Calculated properties

PBE+D3(BJ) predicts that an isolated sheet of AsP2Sb (P1, no. 1) (3 monolayers) has an energy of cleavage of 0.7 J m⁻².

DFT (LDA) gives a sheet of VS2 (R-3m) (2 layers) an energy of cleavage of 0.4 J m⁻².

PBE+D3(BJ) gives an isolated sheet of poitevinite (CuH2O5S) (1 ML) an energy of cleavage of 0.7 J m⁻².

PET-OMAD-S+D3(BJ) (machine-learned potential) predicts that an isolated sheet of BiSb3Se4Te2 (Pm, no. 6) (2 monolayers) has an energy of cleavage of 0.7 J m⁻².

rVV10 gives an isolated sheet of cadmium chloride (R-3m, no. 166) (2 monolayers) an energy of cleavage of 0.3 J m⁻².

SevenNet-0+D3(BJ) (machine-learned potential) predicts that an isolated sheet of ordered InSe0.5S0.5 (R3m, no. 160) (4 monolayers) has an energy of cleavage of 0.3 J m⁻².

rev-vdW-DF2 gives an isolated sheet of O2PbSn (P4mm, no. 99) (4 monolayers) an energy of cleavage of 0.7 J m⁻².

DFT (LDA) gives an isolated sheet of CuO2Sn (P4mm, no. 99) (1 ML) (remark: doubtful) an energy of cleavage of 0.4 J m⁻².

rev-vdW-DF2 predicts that an isolated sheet of boron nitride (P-6m2, no. 187) (5 monolayers) has an energy of cleavage of 0.4 J m⁻².

MACE-MPA-0+D3(BJ) (machine-learned potential) predicts that a sheet of Janus SnSSe (P3m1) (1 layer) has an energy of cleavage of 0.4 J m⁻².

vdW-DF-C09 predicts that an isolated sheet of yttrium oxyiodide (P4/nmm, no. 129) (2 monolayers) has an energy of cleavage of 0.3 J m⁻².

PBE+D3(BJ) predicts that an isolated sheet of Sb2Se2Te (R3m, no. 160) (2 monolayers) has an energy of cleavage of 0.5 J m⁻².

PBE+D3(BJ) gives a sheet of TaWSe4 (C2/m) (1 layer) an energy of cleavage of 0.6 J m⁻².

PBE+D3(BJ) gives an isolated sheet of tungsten disulfide (P6_3/mmc, no. 194) (4 monolayers) an energy of cleavage of 0.6 J m⁻².

PET-MAD-S 1.6+D3(BJ) (machine-learned potential) gives an isolated sheet of S2Se4Sn3 (R3, no. 146) (2 monolayers) an energy of cleavage of 0.3 J m⁻².

PBE+D3(BJ) gives a sheet of PtS2 (P-3m1) (2 layers) an energy of cleavage of 0.6 J m⁻².